With DFT-HSE06, we obtain for an Os-for-Al substitution (OsAl) in aluminum nitride (AlN) (charge -1, spin 1, about C3v symmetry, nucleus: N with 3 Al at 1.82 to 1.85 Å and 1 Os at 2.12 Å, 2.12 Å from the atom with the most spin, mean of 3 alike) a ¹⁴N isotropic hyperfine coupling constant of 2.14 MHz, a dipolar hyperfine coupling T of ¹⁴N (A∥ = A_iso + 2T) of -1.41 MHz, a C_Q(¹⁴N) of 1.28 MHz, an asymmetry parameter of the electric-field-gradient (EFG) tensor of 0.06, a site spin magnetisation (Voronoi-cell integration) of 0.116 electrons and a s contribution to the site's PAW-sphere spin magnetisation of 0.002 electrons.
With DFT-r2SCAN, we obtain for diffusion of Zn within the plane of the Σ3 (112)/[1-10] symmetric tilt GB of FCC Rh (remark: this method missed its lab check) an E(substitutional Zn) − E(most stable Zn state there) of 0.00 eV, an energy of the Zn_Rh–V_Rh pair relative to the most stable Zn state there of 1.45 eV and a relative energy of the Zn interstitial or interstitialcy, referenced to the most stable Zn state there of 1.92 eV.
With DFT-r2SCAN, we obtain for an O atom (of a hydroxyl; neighbours Zn at 1.97 Å (which has 4 O), Zn at 2.10 Å (3 O), Zn at 2.12 Å (4 O); H at 0.973 Å; 0.97 Å from the defect) at interstitial H (charge -1; as a hydroxyl; nearest metals Zn at 2.6 Å, Zn at 2.7 Å, Zn at 2.9 Å, Ga at 3.0 Å and In at 3.2 Å) in amorphous In-Ga-Zn-O (In:Ga:Zn = 1:3:6) (remark: not checked against measurements; a learned potential made the glass; it may ionize in a larger cell; metals trap two of the electrons, and in HSE06 such forms are almost never as stable as charge +1; without the cell's charged background, about 0.2 eV higher per unit of positive charge; with the core hole its sign may differ) a ΔE_B(O 1s, initial state) with respect to the pristine-film O average of 0.16 eV and an initial-state O 1s core-level shift (CLS) from the same atom's binding energy in the pristine structure of 0.39 eV.
With RPBE on r²SCAN+rVV10 geometries, we obtain for a zero-bias junction of FE Hf0.5Zr0.5O2(001) (Pca2_1) with Ti-terminated TiN(111) on both sides (8 cation planes thick, ordered alloy, rock-salt TiN strained to fit the film, single domain, polarization counted from cubic fluorite, with Al in place of all the outermost cations and 1/2 O removed for each outermost cation at its top interface, polarized toward the top interface) (remark: the same calculation in HSE06 missed its lab check; an interface reacted) an electron Schottky barrier height with polarization pointing away from the interface of 0.77 eV, an electron injection barrier at the electrode to which the polarization points of 0.51 eV, a hole Schottky barrier height with polarization pointing away from the interface of 3.37 eV and a hole barrier height for polarization directed toward the interface of 3.63 eV.